PBEsol on HSE06 geometries run on rutile germanium oxide [P4₂/mnm, tetragonal], Pd_Ge defect, charge -1, spin 1/2, about C2h symmetry, nucleus: O with 2 Ge at 1.84 to 1.87 Å and 1 Pd at 1.97 Å, 1.97 Å from the atom with the most spin, mean of 2 alike finished: isotropic hyperfine interaction with the oxygen-17 nucleus = -18.4 MHz, anisotropic part b of the ¹⁷O hyperfine interaction (A∥ = a_iso + 2b) = -2.78 MHz, nuclear quadrupole coupling constant of ¹⁷O = 8.92 MHz, spin-up minus spin-down electron count in the atom's Voronoi cell = 0.013 electrons
HSE06 on r²SCAN geometries run on boron monoarsenide (BAs) [F4̄3m, cubic], under hydrostatic tension (remark: on a coarse k-mesh that may miss the band edges) finished: Eg at the highest stress reached with r2SCAN = 0.51 eV
DFT (PBEsol) run on (101) surface of α-cristobalite SiO₂ with 4.9 Q³ silanols/nm², band of the bend of OH bonded to Hf (one mode per cell) at the reacting site before the step Hf-O-H* + SiMe3(NMe2) → Hf-O-SiMe3* + HNMe2 (earlier: HfCl4 binds at O-H and loses Cl as HCl, then H2O replaces the grafted group's Cl with OH, releasing HCl (three times)), simulation cell of 1.6 nm² (remark: not checked against measurements; less sure, as it couples to atoms that were held) finished: infrared band strength per cell for out-of-plane polarisation = 12 km/mol
r²SCAN+rVV10 run on polar orthorhombic (Pca21) Hf0.5Zr0.5O2 with Ce on 12.5% of the cation sites, (111) film at +2% biaxial strain, one quasi-random Hf14Zr14Ce4O64 cell, uniform polarization reversal with the polar and spacer layers swapping roles (remark: this method missed its lab check; another path to the same state is lower; real films switch at far lower fields) finished: intrinsic Ec from the steepest slope of the path (forward) = 10.9 MV/cm, intrinsic coercive field for backward switching, from the steepest slope of the energy path = 10.9 MV/cm
r²SCAN ΔSCF on r²SCAN+rVV10 geometries run on clean monoclinic HfO₂(001) slab, Xe atom (bonded to Hf of the surface) of reacted XeF2 (split into Xe (on Hf) and 2 × F (on Hf)), surface coverage 0.95 nm⁻² (remark: its lab check passed, but had no case like this; the surface is metastable, as it has a lower form; other products may be lower) finished: Xe 3d5/2 core-level binding energy (CLBE, from the surface's pre-adsorption vacuum level, aligned to one measured peak) = 675.68 eV
DFT (r2SCAN) run on amorphous In-Ga-Zn-O (In:Ga:Zn = 1:2:1), O atom (bonded to 1 In, 1 Ga and 1 Zn; 3.72 Å from the defect) at interstitial H (charge +1; as a hydroxyl; nearest metals Ga at 2.4 Å, Ga at 2.5 Å, Zn at 2.9 Å, In at 3.1 Å and Ga at 3.2 Å) (remark: such values missed their lab check; a learned potential made the glass) finished: C_Q(¹⁷O) = 6.16 MHz, asymmetry parameter of the nuclear quadrupole interaction = 0.58
r²SCAN+rVV10 run on silicon (amorphous, hydrogenated, 10 at.% H, cell formula H₁₂Si₁₀₈), reaction Si-H + H2S → Si-SH + H2 of one molecule with one Si-H bond, at one 1.5 Å bond picked for a low transition state, with the attacked Si bonded to 1 H and 3 Si, and the leaving H to 1 Si, at the transition state (remark: a learned potential made the glass; the highest of 3 saddles; a higher saddle may lie on the way; the gap nearly closes, so one determinant may be unreliable) finished: imaginary vibrational frequency with the remaining glass atoms frozen = 181 cm⁻¹, Si···H separation of the attacked centre and the leaving atom = 3.53 Å, r(Si_attacked–S_molecule) = 2.89 Å, interatomic distance between the reacting molecule's S and the migrating H = 3.46 Å, r(H···H) between the transferring and leaving atoms = 0.75 Å
binary-encounter-Bethe (BEB) theory on G0W0 levels//ωB97X-D3(BJ) run on gaseous (CF3)2C=CH2, name: hexafluoroisobutene (remark: not checked against measurements) finished: total electron ionization cross section at 200 eV = 12.4 Å², total electron ionization cross section at 500 eV = 8.16 Å², total electron ionization cross section at 1000 eV = 5.18 Å²
DFT (r2SCAN) run on monoclinic gallia, V_Ga–Hᵢ pair, Ga site type: 4 × O at mean 1.84 Å, spin polarization 1 μB at q = -1 and 0 μB at q = -2, metastable minimum used for q = -2 (remark: such energies were too low in their lab check) finished: photon energy of vertical emission on electron capture at charge -1, if radiative = 0.49 eV, E_opt (vertical), electron photoionization to the conduction band from charge -2 = 2.55 eV
DFT (r2SCAN) run on amorphous In-Zn oxide (In:Zn = 2:1), O atom (neighbours Zn at 1.91 Å (which has 5 O), Zn at 1.92 Å (4 O), In at 2.24 Å (4 O); 3.1 Å from the defect) at an O vacancy (charge 0; the missing O was bonded to 3 In; nearest metals In at 1.3 Å, In at 1.7 Å, In at 3.4 Å, Zn at 3.5 Å and In at 3.5 Å) (remark: such values missed their lab check; a learned potential made the glass; the structure isn't a minimum in HSE06; it may ionize in a larger cell; includes a lasting rearrangement of the glass) finished: C_Q(¹⁷O) = 2.56 MHz, asymmetry parameter of the nuclear quadrupole interaction = 0.33
r²SCAN+rVV10//rev-vdW-DF2 run on CN overlayer on Ir(100), A = 1.19 nm² (remark: lies above a mixture of thinner and denser layers in rev-vdW-DF2) finished: mean formation energy per adsorbate at 10.9 per nm², referenced to CH₄(g), NH₃(g) and H₂(g) = 2.86 eV
DFT (r2SCAN) run on 2H-tungsten disulphide, V_S–Hᵢ pair, 2H polytype, at the measured lattice, charge -1, C3v symmetry, atom: the defect's H, with 3 W and 1 S as neighbours (remark: the ground state's spin is unsure) finished: highest local vibrational mode (LVM) frequency with only this atom allowed to move = 1185 cm⁻¹, single-atom vibrational frequency along the axis of intermediate stiffness with all other atoms frozen = 494 cm⁻¹, lowest principal Einstein frequency of the atom with the rest of the lattice held fixed = 488 cm⁻¹
DFT (r2SCAN) run on amorphous In-Ga-Zn-O (In:Ga:Zn = 10:1:1), O atom (bonded to 3 In; 2.84 Å from the defect) at an O vacancy (charge +2; the missing O was bonded to 4 In; nearest metals In at 2.1 Å, In at 2.4 Å, In at 2.4 Å, In at 2.7 Å and In at 3.6 Å) (remark: not checked against measurements; a learned potential made the glass; without the cell's charged background, about 0.2 eV higher per unit of positive charge; with the core hole its sign may differ) finished: initial-state O 1s core-level shift (CLS) from the mean O binding energy in the defect-free film = -0.53 eV, initial-state O 1s core-level shift (CLS) from the same atom's binding energy in the pristine structure = 0.13 eV
harmonic transition-state theory on rev-vdW-DF2 run on bond cleavage in SiH₃CH₃* giving SiH₂CH₃* + H* on Si-terminated C54-TiSi₂(111) after preadsorption of 5.9 I atoms nm⁻², A = 1.36 nm² (remark: this method missed its lab check on clean surfaces' barriers; the surface itself rearranges; the layer has a lower arrangement that the search missed; the layer rearranges into a higher form than its reference, and a lower one may exist) finished: log10 of the reverse rate constant in s⁻¹ at 300 °C, per site at unit coverages = 4.6
transition-state theory on r²SCAN+rVV10 run on bare Nb(110) surface, reaction N2H4 → NHNH2* + H* (dissociative adsorption), surface supercell of 1.23 nm² (remark: this method missed its lab check on barriers) finished: base-10 logarithm of the rate constant (s⁻¹) at 100 °C, with the adsorbed state as the initial state = 9.7, base-10 logarithm of the rate constant (s⁻¹) at 200 °C, with the adsorbed state as the initial state = 10.2, base-10 logarithm of the rate constant (s⁻¹) at 300 °C, with the adsorbed state as the initial state = 10.6, base-10 logarithm of the rate constant (s⁻¹) at 400 °C, with the adsorbed state as the initial state = 10.9
DFT (r2SCAN) run on a-In-Ga-O (cation ratio In:Ga = 1:5), In atom (neighbours O at 2.07, 2.09, 2.16, 2.26, 2.27 and 2.36 Å; nearest metal Ga at 2.91 Å), defect-free, melt-quenched sample 3 (remark: not checked against measurements; a learned potential made the glass) finished: initial-state In 1s core-level shift (CLS) from the mean In binding energy in the defect-free film = -0.15 eV
RPBE ΔSCF on r²SCAN+rVV10 geometries run on bare Co(0001), Cl atom (bonded to W) of intact adsorbed WCl5, coverage 1.19 per nm² (remark: not checked against measurements; a charge-transfer final state, so the main line may lie higher) finished: Cl 2p3/2 BE shift (after adding the work function of the surface without adsorbates, reference: Cl attached to H in HCl vapor) = -4.77 eV
r²SCAN on r²SCAN+rVV10 geometries run on amorphous MgAl₂O₄ network, one triplet O2 molecule, at one cell's bottleneck, in a ring of 5 Al and 5 O atoms, centred 1.21 Å from the nearest atom of the undisturbed glass, closest contact O to Al 2.15 Å (remark: not checked against measurements; a learned potential made the glass; bonds of the glass change; the search can miss sites where the gas takes an electron or reacts; for the intact gas, which may also react with the glass; the gas is partly an ion, which semilocal DFT favours; a lower path may be missing) finished: permeation barrier (highest point on the lowest-barrier path through the glass, relative to the free gas) = 3.32 eV, bottleneck energy of the easiest diffusion path through the glass, relative to the most stable site = 2.73 eV
LAK with a full core hole on r²SCAN geometries run on amorphous Ga-Zn oxide (Ga:Zn = 1:1), O atom (neighbours Ga at 1.90 Å (which has 4 O), Zn at 1.98 Å (4 O), Zn at 1.99 Å (4 O), Zn at 2.03 Å (4 O)), defect-free, quenched sample 7, 1 eV broadening, energy scale calibrated to ZnO's measured peak (remark: such values missed their lab check; a learned potential made the glass) finished: O K-edge absorption threshold (taken at a cross-section of 0.25 Mb) = 532.67 eV, center of mass of the O K-edge XAS spectrum between 528 and 548 eV = 538.52 eV, 1st peak energy in O K-XANES (of 2 peaks) = 535.4 eV, E_peak (O K-edge XAS, 2nd of 2 peaks) = 538.3 eV
r²SCAN+rVV10//rev-vdW-DF2 run on dissociation of adsorbed CH₃NH₂ to adsorbed CH₃ and NH₂ on Sc/Si-terminated ScSi(010) (c < a < b setting) (remark: the same calculation in rev-vdW-DF2 missed its lab check) finished: forward barrier Ea,fwd, referenced to the adsorbed reactant = 1.37 eV, apparent activation energy relative to the gas-phase reactant = 0.14 eV
r²SCAN on HSE06 geometries run on hafnium zirconate (HfZrO₄) [Pc, monoclinic], Mn_Hf defect, polar orthorhombic phase, Hf and Zr in alternate (001) planes, charge -1, spin 2, about C1 symmetry, nucleus: O with 1 Mn at 1.97 Å, 1 Hf at 2.07 Å and 1 Zr at 2.20 Å, 1.97 Å from the atom with the most spin (remark: the sign means little, as η is near 1) finished: nuclear quadrupole coupling constant of ¹⁷O = -3.27 MHz
HSE06 ΔSCF on r²SCAN+rVV10 geometries run on amorphous Si2N2O with 1.7 NH2, 3.4 OH and 3.4 NH per nm², Cl atom (bonded to Al; accepting 2 H bonds from O) of intact adsorbed AlMe2Cl, coverage 0.85 per nm² (remark: its lab check passed, but had no case like this; one small patch, and a learned potential made the glass; the surface is metastable, as it has a lower form) finished: Cl 2p3/2 core-level binding energy (CLBE, from the surface's pre-adsorption vacuum level, aligned to one measured peak) = 203.91 eV
optB88-vdW//rev-vdW-DF2 run on CHOH adsorbed on Ru(0001) precovered with 0.6 cymene per nm², 1.59 nm² cell, cymene: p-cymene (remark: the same calculation in rev-vdW-DF2 missed its lab check on clean surfaces; an adsorbed state may be short-lived; the clean surface's cell may differ in width) finished: change in adsorption energy relative to the clean surface (positive = weaker binding) = 0.13 eV
DFT (r2SCAN) run on amorphous In-Ga-Zn-O (In:Ga:Zn = 2:1:3), O atom (bonded to 2 Ga and 1 Zn; 2.43 Å from the defect) at an O vacancy (charge +2; the missing O was bonded to 3 In and 1 Ga; nearest metals In at 2.2 Å, In at 2.3 Å, In at 2.5 Å, Ga at 2.6 Å and Ga at 3.1 Å) (remark: such values missed their lab check; a learned potential made the glass) finished: C_Q(¹⁷O) = 4.57 MHz, asymmetry parameter of the nuclear quadrupole interaction = 0.57